1. decomposition of surface-bound RuF5 to surface-bound RuF4 and F on Ru(0001) with 7.9 coadsorbed CO per nm², slab area 1.02 × 10⁻¹⁴ cm² per cell: rev-vdW-DF2 (remark: this method missed its lab check on clean surfaces' barriers) activation barrier relative to the adsorbed reactant 0.21 eV, saddle-point energy with respect to the gaseous reactant -3.38 eV, coverage-induced shift of the transition-state energy from its clean-surface value, both relative to the gas phase 0.76 eV
2. MoO$_{2}$I$_{2}$* → MoO$_{2}$I* + I* on Mo(111): rev-vdW-DF2 (remark: this method missed its lab check; a bond is so stretched that an adsorbate may be little more than its pieces; it probably has a faster way to split) activation barrier relative to the adsorbed reactant 0.49 eV
3. reaction Ir(C2H4)2(acac)* → Ir(CH3C(O)CC(CH3)O)(C2H4)2* + H* on Ir(111) precovered with 5.6 NH per nm², 1.61 nm² cell, acac: acetylacetonate: RPBE//rev-vdW-DF2 (remark: the layer has a lower arrangement that the search missed; the layer rearranges into a higher form than its reference, and a lower one may exist; the search may have missed a lower arrangement of the layer; the reactant is unbound in this method, so this means little) activation barrier relative to the adsorbed reactant 1.14 eV
4. reaction Al(C2H5)2(EtCp)* → Al(C2H5)2* + (EtCp)* on Al-terminated NiAl(100): rev-vdW-DF2 (remark: this method missed its lab check; an adsorbate's ring lies on the surface, and has nearly left its metal) activation barrier relative to the adsorbed reactant 0.62 eV